Calculated properties

- hydroxylated monoclinic HfO2(001) surface (7.6 bridging OH/nm²), C atom (in C11H24N3Zr; bonded to 3 H and N; one of 5 alike) of reacted ZrCp(NMe2)3 (turned into C11H24N3Zr (with H from the slab, on Hf and O)), coverage 0.95 per nm²: r2SCAN ΔSCF on r2SCAN+rVV10 geometries (remark: not checked against measurements; other products may be lower) C 1s core-level shift relative to C bonded to 3 H and N in gas-phase ZrCp(NMe2)3 -0.06 eV, initial-state part of the C 1s shift (relative to C bonded to 3 H and N in gaseous ZrCp(NMe2)3) 0.83 eV, final-state (screening) component of the C 1s core-level shift relative to C bonded to 3 H and one N neighbour in gaseous cyclopentadienyltris(dimethylamino)zirconium -0.89 eV
- thermal ALD cycle CoH(PF3)4 → purge → SiH3Cl → purge for CoSi2 on the Si-terminated (111) surface of CoSi2, doses: 10 Pa for 2 s then 100 Pa for 10 s, with 5 s purges: a mean-field microkinetic model on rev-vdW-DF2 (worse than guessing on published processes) (remark: this model missed its lab check; growth from the precursor alone may be false; some by-products' volatility is assumed; no growth of CoSi2; that may be false, as this functional puts deposition too far uphill) net growth per cycle (GPC) of Co at 400 °C 0.065 atoms/nm², net growth per cycle (GPC) of Si at 400 °C 0.13 atoms/nm²